SrSn2Pb (space group P4/mmm) by SCAN (remark: doubtful: it includes the strain energy of another functional's geometry) → energy of mixing from SrPb3 and SrSn3 in the Pm-3m structure 7.948 meV/atom
Pb2SnSr (space group P4/mmm) by MACE-MPA-0 (machine-learned potential) (remark: doubtful: the cell and its end members may not have kept one structure) → energy of mixing from SrPb3 and SrSn3 in the Pm-3m structure 1.115 meV/atom